First-principles data

monoclinic Ti3MoCo2SiGe2 (Pm)
functional: r2SCAN+rVV10
remark: doubtful: the cell and its end members may not have kept one structure
enthalpy of mixing ΔH_mix from the Amm2 end members Ti3MoCo2Si3 and Ti3MoCo2Ge3: 12.62 meV per atom